GeSi$_3$C$_3$Sn (P3m1)
functional: GFN1-xTB (tight binding)
density of states within about 0.2 eV of the Fermi level: 0.130 states/eV per atom

SnGe$_3$Se$_3$Te (Pm)
functional: LDA
remark: doubtful: the gap is so narrow that the bands may be inverted
hole mass (harmonic mean over directions): 0.247 m_e

InSc$_2$BN$_4$ (Cm)
functional: MACE-MPA-0 (machine-learned potential)
remark: without LO-TO splitting
highest zone-center phonon: 878 cm-1

MnFe$_2$ (Cmme)
functional: PBEsol
density of states within about 0.2 eV of the Fermi level: 1.279 states/eV per atom
spin polarisation near the Fermi level: 47.31 %
largest spin moment on one atom: 2.157 μB

MgZnSSe (P4/mmm)
functional: r²SCAN
volume: 18.3 Å³/atom

ScInSe$_2$Te, freestanding sheet
functional: PBE
remark: doubtful
ionization potential: 5.20 eV

Ti2Pt2SiGe (P-4m2)
functional: PBEsol
formation energy: -0.94 eV/atom

W$_2$MoSi$_6$ (C222), -1.5% uniaxial strain along [001]
functional: HSE06
theoretical band gap: 0.28 eV

Cd$_3$Zn$_3$SSe$_5$ (P3m1)
functional: PBEsol
elastic constant C13: 40.13 GPa
elastic constant C33: 108.0 GPa
elastic constant C44: 16.32 GPa
Poisson's ratio (Hill average): 0.348
longitudinal speed of sound in a polycrystal: 3.969 km/s
transverse speed of sound in a polycrystal: 1.917 km/s

LuPdZnAl (F-43m)
functional: r²SCAN
density of states within about 0.2 eV of the Fermi level: 0.377 states/eV per atom
mean Fermi velocity: 6.646 10⁵ m/s

ordered Ba₀.₅Sr₀.₅HfO₃ (P4/mmm, #123), (001) in-plane biaxial strain of +0.75%
functional: PBEsol
lattice constant a: 4.152 Å
lattice constant c: 8.214 Å
density: 7.951 g/cm³
mean distance to the nearest neighbour: 2.230 Å
shortest distance from Ba to its first shell of neighbours: 2.936 Å
longest distance from Ba to its first shell of neighbours: 2.952 Å

Ac$_3$In (P6$_3$/mmc)
functional: PET-OMat-S (machine-learned potential)
formation energy: -0.18 eV/atom